Simulation summary

Q: What does ωB97X-D3(BJ) give for gas-phase ligand exchange between VCl4 and SiH2Cl2 to form VHCl3 and SiHCl3?
A: The length of the new vanadium–hydrogen bond in the first reaction product is 1.58 Å, the Mayer bond order of the new V-H bond in the first product is 0.96, the net atomic charge of V in the first product by Hirshfeld partitioning is 0.35 e, the interatomic distance R(Si-Cl) of the newly created bond in the second product is 2.03 Å, the Si-Cl Mayer BO (bond formed, product 2) is 1.22 and the Hirshfeld charge on Si in the second product is 0.35 e.